| compound | space group | case | functional | remark | isotropic ⁹¹Zr hyperfine coupling a [MHz] |
|---|---|---|---|---|---|
| monoclinic ZrO2 | - | zirconium-site copper, charge 0, spin 1/2, about C1 symmetry, nucleus: Zr with 7 O at 2.05 to 2.28 Å, 2.11 Å from the atom with the most spin | hybrid DFT (HSE06) | hardly checked against measurements for such a metal; the isotropic part is numerically unsure by about 3 MHz; the isotropic part lacks core polarization | 11.5 |
| ordered Hf0.5Zr0.5O2 | No. 7 | vacancy on the zirconium sublattice, polar orthorhombic phase, Hf and Zr in alternate (001) planes, charge -1, spin 1/2, about C1 symmetry, nucleus: Zr with 7 O at 2.09 to 2.32 Å, 2.98 Å from the atom with the most spin | hybrid DFT (HSE06) | the state is in doubt; the isotropic part is numerically unsure by about 3 MHz; the isotropic part lacks core polarization | -18.9 |